Calculated properties

Q: What does EAM (force field) give for Au<sub>2</sub>Pt (space group C2/m, no. 12) (-1.2% axial strain in the [100] direction)?
A: The lowest q = 0 optical phonon frequency ν<sub>opt</sub> (minus sign if imaginary) is 73.99 cm⁻¹.

Task: estimate the PBEsol result for Zn<sub>3</sub>Co<sub>6</sub>Mo<sub>2</sub>Cr (space group Cmmm, no. 65).
Answer: lowest q = 0 optical phonon frequency ν<sub>opt</sub> (minus sign if imaginary) 125.3 cm⁻¹

Task: estimate the SevenNet-0 (machine-learned potential) result for InAu<sub>2</sub>LaO<sub>4</sub> (space group P-3m1, no. 164).
Answer: lowest q = 0 optical phonon frequency ν<sub>opt</sub> (minus sign if imaginary) 21.81 cm⁻¹

Q: What does PBEsol give for L12 Pt<sub>3</sub>Co ((001) biaxial strain, ε = +1.5%)?
A: The lowest q = 0 optical phonon frequency ν<sub>opt</sub> (minus sign if imaginary) is 109.8 cm⁻¹.